Simulation summary

SiO2 on diamond(111), model's 30 O atoms bonded to two Si in the amorphous SiO2 in a stack
functional: PBEsol on HSE06 geometries
remark: atoms' shifts narrowly missed their lab check; one small model of the interface
mean initial-state O 1s BE shift vs. the mean line inside the a-SiO2: 0.06 eV
minimum initial-state O 1s core-level shift relative to the mean line inside the amorphous SiO2: -0.36 eV
maximum initial-state O 1s core-level shift relative to the mean line inside the amorphous SiO2: 0.32 eV

amorphous InGaZnO_x (In/Ga/Zn molar ratio 4/1/1), 9 O atoms (those within 4 Å of the defect) at an O vacancy (charge +2; the missing O was bonded to 3 In and 1 Ga; nearest metals In at 2.2 Å, Ga at 2.2 Å, In at 2.4 Å, In at 2.7 Å and Zn at 3.0 Å)
functional: DFT-r2SCAN
remark: not checked against measurements; a learned potential made the glass; includes a lasting rearrangement of the glass; without the cell's charged background, about 0.2 eV higher per unit of positive charge
mean initial-state O 1s core-level shift (CLS) in binding energy vs. the same atoms without the defect: 0.33 eV

InGaZnO4 in the amorphous phase, 10 non-hydroxyl O atoms (those within 4 Å of the defect) at interstitial H (charge +1; as a hydroxyl; nearest metals In at 2.4 Å, In at 2.7 Å, Zn at 2.8 Å, Ga at 2.8 Å and In at 2.9 Å)
functional: DFT-r2SCAN
remark: not checked against measurements; a learned potential made the glass; without the cell's charged background, about 0.2 eV higher per unit of positive charge
mean initial-state O 1s core-level shift (CLS) in binding energy vs. the same atoms without the defect: 0.09 eV

amorphous In-Ga-Zn oxide (In:Ga:Zn = 4:2:3), 10 O atoms (those within 4 Å of the defect) at interstitial H (charge -1; as H on metal; nearest metals In at 1.8 Å, In at 2.0 Å, Ga at 2.8 Å, Zn at 3.3 Å and Zn at 3.4 Å)
functional: DFT-r2SCAN
remark: not checked against measurements; a learned potential made the glass; usually not the lowest form at this charge; includes a lasting rearrangement of the glass; without the cell's charged background, about 0.2 eV higher per unit of positive charge
mean initial-state O 1s core-level shift (CLS) in binding energy vs. the same atoms without the defect: -0.03 eV

amorphous In-Ga-Zn oxide (In:Ga:Zn = 5:1:6), 13 O atoms (those within 4 Å of the defect) at an O vacancy (charge 0; the missing O was bonded to 1 In, 1 Ga and 2 Zn; nearest metals Ga at 1.7 Å, In at 1.8 Å, Zn at 1.9 Å, Zn at 2.8 Å and Zn at 2.9 Å)
functional: DFT-r2SCAN
remark: not checked against measurements; a learned potential made the glass
mean initial-state O 1s core-level shift (CLS) in binding energy vs. the same atoms without the defect: 0.03 eV

amorphous ternary oxide containing indium and gallium in a mole ratio of 1 to 1, 14 non-hydroxyl O atoms (those within 4 Å of the defect) at interstitial H (charge +1; as a hydroxyl; nearest metals In at 2.7 Å, In at 2.7 Å, In at 2.9 Å, Ga at 2.9 Å and In at 3.0 Å)
functional: DFT-r2SCAN
remark: not checked against measurements; a learned potential made the glass; without the cell's charged background, about 0.2 eV higher per unit of positive charge
mean initial-state O 1s core-level shift (CLS) in binding energy vs. the same atoms without the defect: 0.01 eV

amorphous InGaZnO_x (In/Ga/Zn molar ratio 2/1/1), 12 O atoms (those within 4 Å of the defect) at an O vacancy holding one H (charge +1; as H on metal; the missing O was bonded to 3 In and 1 Ga; nearest metals In at 2.0 Å, Ga at 2.0 Å, In at 2.7 Å, In at 3.3 Å and Ga at 3.6 Å)
functional: DFT-r2SCAN
remark: not checked against measurements; a learned potential made the glass; without the cell's charged background, about 0.2 eV higher per unit of positive charge
mean initial-state O 1s core-level shift (CLS) in binding energy vs. the same atoms without the defect: 0.10 eV

amorphous In-Ga oxide (In:Ga = 3:1), 12 O atoms (those within 4 Å of the defect) at an O vacancy holding one H (charge -1; as H on metal; the missing O was bonded to 3 In and 1 Ga; nearest metals In at 2.0 Å, Ga at 2.1 Å, In at 2.5 Å, In at 3.3 Å and In at 3.6 Å)
functional: DFT-r2SCAN
remark: not checked against measurements; a learned potential made the glass; it may ionize in a larger cell; metals trap two of the electrons, and in HSE06 such forms are almost never as stable as charge +1; includes a lasting rearrangement of the glass; without the cell's charged background, about 0.2 eV higher per unit of positive charge
mean initial-state O 1s core-level shift (CLS) in binding energy vs. the same atoms without the defect: -0.09 eV

Ga2O3 in the amorphous phase, 12 non-hydroxyl O atoms (those within 4 Å of the defect) at interstitial H (charge +1; as a hydroxyl; nearest metals Ga at 2.4 Å, Ga at 2.5 Å, Ga at 3.0 Å, Ga at 3.3 Å and Ga at 3.4 Å)
functional: DFT-r2SCAN
remark: not checked against measurements; a learned potential made the glass; without the cell's charged background, about 0.2 eV higher per unit of positive charge
mean initial-state O 1s core-level shift (CLS) in binding energy vs. the same atoms without the defect: 0.15 eV

amorphous ternary oxide containing indium and zinc in a mole ratio of 1 to 1, 12 O atoms (those within 4 Å of the defect) at interstitial H (charge -1; as H on metal; nearest metals In at 1.8 Å, Zn at 2.3 Å, Zn at 2.6 Å, Zn at 2.7 Å and In at 3.2 Å)
functional: DFT-r2SCAN
remark: not checked against measurements; a learned potential made the glass; usually not the lowest form at this charge; without the cell's charged background, about 0.2 eV higher per unit of positive charge
mean initial-state O 1s core-level shift (CLS) in binding energy vs. the same atoms without the defect: -0.12 eV

amorphous In-Ga-Zn oxide (In:Ga:Zn = 1:1:4), 84 O atoms, defect-free, quenched sample 3
functional: DFT-r2SCAN
remark: not checked against measurements; a learned potential made the glass
mean O 1s core-level binding-energy shift in the initial-state approximation for the 4 sites coordinated by 2 Ga and 1 Zn, referenced to the mean of all O sites: 0.27 eV
mean O 1s core-level binding-energy shift in the initial-state approximation for the 6 sites coordinated by 1 Ga and 2 Zn, referenced to the mean of all O sites: -0.25 eV
mean O 1s core-level binding-energy shift in the initial-state approximation for the 9 sites coordinated by 1 Ga and 3 Zn, referenced to the mean of all O sites: -0.08 eV
mean initial-state O 1s BE shift from the all-site mean for the 5 sites with 2 In, 1 Ga and 1 Zn nearest neighbours: 0.19 eV
mean O 1s core-level binding-energy shift in the initial-state approximation for the 7 sites coordinated by 2 In and 2 Zn, referenced to the mean of all O sites: 0.12 eV
mean initial-state O 1s BE shift from the all-site mean for the 8 sites with 1 In, 1 Ga and 1 Zn nearest neighbours: -0.15 eV

amorphous ternary oxide containing indium and zinc in a mole ratio of 1 to 2, 19 non-hydroxyl O atoms (those within 4 Å of the defect) at an O vacancy holding two H (charge +2; as one H on metal and a hydroxyl; the missing O was bonded to 2 In and 2 Zn; nearest metals Zn at 1.9 Å, In at 2.0 Å, In at 2.3 Å, Zn at 3.0 Å and Zn at 3.5 Å)
functional: DFT-r2SCAN
remark: not checked against measurements; a learned potential made the glass; without the cell's charged background, about 0.2 eV higher per unit of positive charge
mean initial-state O 1s core-level shift (CLS) in binding energy vs. the same atoms without the defect: 0.13 eV